Task: estimate the HSE06 ΔSCF on r2SCAN+rVV10 geometries result for an N atom (bonded to H and 2 Si, and to Hf of the surface) of intact adsorbed SiMe3(NHSiMe3) on amorphous HfO2 with 6.7 F per nm² (coverage 0.84 per nm²) (remark: not checked against measurements; one small patch, and a learned potential made the glass; the surface is metastable, as it has a lower form).
Answer: ΔE_B(N 1s) vs. gas-phase SiMe3(NHSiMe3) N bonded to H and 2 Si 0.99 eV

Task: estimate the HSE06 ΔSCF on r2SCAN+rVV10 geometries result for an N atom (in C4H12NO3Si; bonded to 2 C and Si; accepting an H bond from O) of the adsorbed product of the step O-SiH2(NEt2)* + O3 → O-SiH(NEt2)(OOOH)* (earlier: SiH2(NEt2)2 binds at O-H and loses NEt2 as HNEt2) on α-cristobalite SiO₂(101) with 4.9 Q³ silanols/nm² (coverage = 0.61/nm2) (remark: not checked against measurements; the product may have lower forms).
Answer: core-level N 1s binding-energy shift relative to N bonded to 2 C and Si in gaseous SiH2(NEt2)2 0.88 eV